Simulation summary

When substitutional iridium on the gallium site (IrGa) in InGaZnO4 in P2/m (ordered cations, spin moment of 1 μB in the +1 charge state and 2 μB in the 0 charge state) is calculated with HISS (remark: this method missed its lab check), the E(0/+) - E_VBM is 2.59 eV and the E_CBM - E(0/+) is 1.46 eV.

We ran RPBE//rev-vdW-DF2 on loss of H from the side group of cyclo[C(C(CH2)(CH3))CHCHC(CH2)CHCH]* to the surface, giving cyclo[C(C(CH)(CH3))CHCHC(CH2)CHCH]* + H*, on Ru(0001) (remark: not checked against measurements) and found that its surface reaction energy ΔE, each adsorbate in its own cell is -0.22 eV.

We ran ωB97M-V//ωB97X-D3(BJ) on the gas-phase dissociative electron attachment e⁻ + VI2 → VI⁻ + I (remark: not checked against measurements; a ground state's spin is unsure) and found that its thermodynamic threshold (T = 0 K) is 1.89 eV.

When the dissociation of adsorbed CH3C(CH2)N into adsorbed CH3C(CH)N and H on W(110) is calculated with optB88-vdW//rev-vdW-DF2 (remark: the same calculation in rev-vdW-DF2 missed its lab check), the reaction barrier measured from the adsorbed reactant is 0.39 eV.

When MoCl5 adsorbed on Si(100)-(2×1), with one NH2 and one H on each dimer, and every NH2 on the same side of the row (coverage 0.85 per nm², intact) is calculated with rev-vdW-DF2//r2SCAN+rVV10 (remark: not checked against measurements; partly dissociated, with a bond stretched by over 18%; a bond of the surface opens), the E_ad (negative values indicate attraction to the surface) is -1.42 eV.

We ran optB88-vdW//rev-vdW-DF2 on the dissociation of adsorbed OSiO into adsorbed SiO and O on Ir(211) (remark: the same calculation in rev-vdW-DF2 missed its lab check) and found that its reaction barrier measured from the adsorbed reactant is 1.37 eV.

When SiH* → H* + Si* on Si-terminated tetragonal MoSi2(112) is calculated with harmonic transition-state theory on RPBE//rev-vdW-DF2 (remark: the saddle is mainly another motion than the bond's breaking), the lg(k_rev/s⁻¹) at 300 °C, site-normalised, unit coverages is 5.5.

When substitutional germanium on the carbon site (GeC) in 3C-SiC in F-43m (charge state +2, 2 unpaired electrons, free-carrier scattering neglected, defect concentration 1 × 10²⁰ cm⁻³) is calculated with HSE06 (partly with r2SCAN force constants) + T-matrix and Boltzmann transport (remark: the same calculation in r2SCAN missed its lab check on dopants that give free carriers; leaves out scattering by the defect's spin or reorientation; may not be converged in the phonon mesh; rough, as its electronic state depends on the k-points), the LTC at 300 K with the defect modelled solely by its mass difference ΔM is 246 W/(m·K).

When acetone adsorbed on amorphous SiO2 with 4.1 OH per nm² (coverage 0.69 per nm², reacted: its O on 1 Si, 1 of its C on 1 O, inserted into a surface bond, and in the surface 1 Si-O bond opened) is calculated with rev-vdW-DF2//r2SCAN+rVV10 (remark: the same calculation in r2SCAN+rVV10 missed its lab check; one small patch, and a learned potential made the glass; the surface is metastable, as it has a lower form; other products may be lower), the reactive adsorption energy E_ads vs. gas-phase adsorbate (more negative = stronger binding) is -1.12 eV.

We ran HISS + one-dimensional multiphonon theory with HSE06 coupling on interstitial Ti in diamond-cubic Ge in Fd-3m (net spin 2 μB at charge +2 and 3 μB at charge +1) (remark: from an extrapolated curve; such values missed their lab check badly, and real capture can be far faster) and found that its direct NMP hole capture cross section, 300 K, charge state +1 is 7.8e-21 cm².

When the gas-phase ion-pair formation e⁻ + SnCl2I → SnCl2⁺ + I⁻ + e⁻ is calculated with CCSD(T)//ωB97X-D3(BJ) (remark: not checked against measurements), the thermodynamic threshold (T = 0 K) is 7.75 eV.

When aqueous Ga-Sb scission with HBr as the etching species (GaCl2(H2O)-SbH2 cluster for GaSb) (pathway with the new ligand coordinating to the metal first, 3 additional explicit waters, preformed etchant complex at 1 mol/L) is calculated with r2SCAN-D4/SMD//B3LYP-D4 (remark: this method missed its lab check; a structure keeps a stray imaginary mode; includes the metal's uptake of water; the metal may hold too few waters), the free energy of the pre-reaction complex with respect to the isolated reactants at 25 °C is 8.0 kJ/mol.

We ran r2SCAN on MgO in Fm-3m (sheared along [11-2] on (111), cell otherwise free to relax) (remark: past the first instability in r2SCAN) and found that its true shear stress at a shear strain of 21% is 23.5 GPa, its true shear stress at a shear strain of 24.5% is 25.8 GPa, its true shear stress at a shear strain of 28% is 27.7 GPa, its true shear stress at a shear strain of 31.5% is 28.9 GPa, its true shear stress at a shear strain of 35% is 29.8 GPa and its true shear stress at a shear strain of 38.5% is 30.1 GPa.

We ran PBEsol on Hf2Ni2Sn in P42/mnm (r2SCAN lattice parameters and atomic positions) and found that its areal ballistic conductance for transport normal to the (001) plane is 0.353 ×10¹⁵ S/m², its areal ballistic conductance for transport normal to the (100) plane is 0.245 ×10¹⁵ S/m², its areal ballistic conductance for transport normal to the (110) plane is 0.236 ×10¹⁵ S/m², its areal ballistic conductance for transport normal to the (101) plane is 0.315 ×10¹⁵ S/m² and its areal ballistic conductance for transport normal to the (111) plane is 0.299 ×10¹⁵ S/m².

We ran RPBE//rev-vdW-DF2 on the decomposition of adsorbed SiH2OC(CH3)(CHC(CH3)(O)) to adsorbed SiHOC(CH3)(CHC(CH3)(O)) and an adsorbed hydrogen atom on the silicon-terminated (011) surface of PtSi (indexed with b < a < c) (remark: not checked against measurements) and found that its surface reaction energy ΔE, each adsorbate in its own cell is -0.60 eV.

When the Xe + Cs system (two neutral atoms in free space) (lowest potential curve found, separated-atom asymptote set to zero) is calculated with scalar-relativistic ωB97M-V (remark: not checked against measurements), the pair interaction energy at an interatomic distance of 0.8 Å is 829.5 eV, the pair interaction energy at an interatomic distance of 0.9 Å is 541.7 eV, the pair interaction energy at an interatomic distance of 1 Å is 362.2 eV, the pair interaction energy at an interatomic distance of 1.1 Å is 251.2 eV, the pair interaction energy at an interatomic distance of 1.2 Å is 179.3 eV and the pair interaction energy at an interatomic distance of 1.3 Å is 130.6 eV.